Calculated properties

With ωB97M-V/SMD//B3LYP-D4 with no outer waters, we obtain for [SiO2(C6H5O3)(OH)]2- (solvent: water) (tetrahedral, singlet, ligand bound by 1 phenolic O; ligand, in any protonation state: maltolate) an intrinsic atomic orbital (IAO) charge of the Si atom of 1.77 e, an intrinsic atomic orbital charge on the maltolate ligand of -0.64 e, a hydroxide ligand IAO charge of -0.57 e, an average partial charge on an oxo oxygen atom from intrinsic atomic orbital analysis of -1.28 e and an IAO charge on the most positive H of 0.393 e.

With r2SCAN+rVV10, we obtain for a top Zr atom (originally bonded to 6 F) carrying 3 OH (the surface has 3 F fewer) on β-ZrF4(100) (1.54 nm² cell) a Zr Bader charge of 2.80 e, a net Bader charge of all ligands of -1.88 e, a displacement of the Zr atom away from the surface of 0.06 Å, a shortest surface bond of the Zr atom of 2.09 Å and a number of unbroken bonds between the Zr atom and the surface of 3.